## InNbO2Te2 (P21), +1% uniaxial strain along [001]
HSE06@PBE results
calculated E_g: 1.0 eV